Si-N bond scission by aqueous HF in Si(OH)3-NH2 (a model cluster for Si3N4), microsolvated with 1 extra H2O, 1 mol·L⁻¹ etchant, associative (via adduct); DLPNO-CCSD(T)/CBS//B3LYP-D4 plus ωB97M-V/SMD solvation (remark: this method missed its lab check; the change with temperature is unreliable; another of the molecules may react from a side branch more easily; ωB97M-V's Si-N barriers are far below those from measured etch rates); log10 k (Eyring, per bond, k in s⁻¹, 80 °C, 1 M etchant) 5.6
Ti(N(CH3)2)Cl2(ad) → TiCl2(ad) + N(CH3)2(ad) on Ti5Si3(0001) (Si/Ti termination); optB88-vdW//rev-vdW-DF2 (remark: this method puts whole depositions too far uphill; the program warned about an electronic state); reaction energy E_rxn, non-interacting separate adsorbates 0.09 eV
Pd diffusion within the Σ5 symmetric tilt grain boundary with (210) boundary plane and [001] tilt axis in fcc Ir; DFT (PBEsol) (remark: the same calculation in r2SCAN missed its lab check); energy of the segregated solute minus that at its most stable site in bulk Ir -0.52 eV
ZrSiO4 with an amorphous structure, one Kr atom; r2SCAN+rVV10 (remark: not checked against measurements; a learned potential made the glass); solution energy E_sol at the lowest-energy site (gas-phase reference, negative = bound, median over 5 simulation cells) 0.51 eV; energy of solution from the free gas into the most stable site, zero-point energy included (negative if bound, median of 5 simulation cells) 0.52 eV
Si(100)-2×1 saturated with one OH and one H per dimer (OH groups aligned on one side of the row), band of the antisymmetric Hf-O stretch of O bonded to Hf and Si (mixed with the Si-O stretch of O bonded to Hf and Si; one mode per cell) at the reacting site after the step O-H* + O-HfCl3* → (O)2HfCl2* + HCl (earlier: HfCl4 binds at O-H and loses Cl as HCl), supercell cross-section 1.2 nm²; r2SCAN+rVV10 (remark: the product may have lower forms); harmonic frequency 535 1/cm; harmonic frequency with H replaced by D 535 1/cm
one Zr atom on free-standing monolayer h-BN with a four-atom hole (one N and its three neighbours) whose 6 rim atoms each carry one H, where it lands, in a periodic sheet of 74 atoms; HSE06+rVV10 on r2SCAN+rVV10 geometries; top filled electronic level, measured from the vacuum level on the side where the atom sits -3.44 eV; lowest unoccupied molecular orbital (LUMO) energy with respect to the vacuum on the atom's side of the sheet -2.09 eV
reaction Rh(EtCp)(chd)* → Rh(cyclo[C(CHCH3)CHCHCHCH])(chd)* + H* on Rh(211) precovered with 1.1 (EtCp) per nm², 1.78 nm² cell, chd: 1,3-cyclohexadiene; harmonic transition-state theory on RPBE//rev-vdW-DF2 (remark: DFT didn't follow the whole path; may be too fast, as any rise to the separated fragments isn't counted); log10 γ (reaction probability per gas-phase collision with the surface, no blocking by the layer, 300 °C) -11.8
[AgBr(H2O)3] dissolved in water, tetrahedrally coordinated, S = 0 state; ωB97M-V/SMD//B3LYP-D4 with 12 explicit outer waters; total IAO charge on the outer water molecules 0.05 e
W (No. 223), Mn diffusion by exchange with a vacancy, substitutional on the W site, paired with V_W; optB86b-vdW on r2SCAN geometries (remark: not checked against measurements); Em (3D) 2.68 eV; maximum saddle-point energy of the dopant-moving jumps, with the lowest dopant–vacancy pair as zero 2.43 eV; impurity–vacancy binding energy (positive if attractive) 0.00 eV
amorphous In-Ga-Zn oxide (In:Ga:Zn = 4:1:1), O atom (of a hydroxyl; neighbours Ga at 1.91 Å (which has 4 O), In at 2.28 Å (5 O), In at 2.61 Å (6 O); H at 0.970 Å; 0.97 Å from the defect) at interstitial H (charge -1; as a hydroxyl; nearest metals Ga at 2.4 Å, In at 2.7 Å, In at 2.7 Å, In at 2.9 Å and In at 3.1 Å); HSE06 ΔSCF on r2SCAN geometries (remark: a learned potential made the glass; metals trap two of the electrons, and in HSE06 such forms are almost never as stable as charge +1; includes a lasting rearrangement of the glass; without the cell's charged background, about 0.2 eV higher per unit of positive charge); O 1s core-level shift (CLS) from the mean O binding energy in the pristine film 2.78 eV
amorphous In-Ga-Zn oxide (In:Ga:Zn = 1:4:1), O atom (of a hydroxyl; neighbours Ga at 1.87 Å (which has 4 O), Ga at 2.15 Å (5 O), In at 2.34 Å (6 O); H at 0.995 Å; 1.0 Å from the defect) at interstitial H (charge +1; as a hydroxyl; nearest metals Ga at 2.2 Å, Zn at 2.4 Å, Ga at 2.7 Å, In at 2.8 Å and In at 2.9 Å); LAK with a full core hole on r2SCAN geometries (remark: such values missed their lab check; a learned potential made the glass); O K-edge onset energy relative to that of the same atom in the defect-free cell 2.03 eV; O K-edge XAS centroid shift vs. the same atom in the defect-free structure 1.00 eV
HfSiO4 (I41/amd), Co on Hf's site, net spin 4 μB at charge -1 and 3 μB at charge -2; DD-r2SCAN (remark: a real capture probably passes through an excited state; from an extrapolated curve; such barriers missed their lab check, and real ones can be far lower); classical barrier to hole trapping by the defect in charge state -2, from configuration-coordinate curves 1.04 eV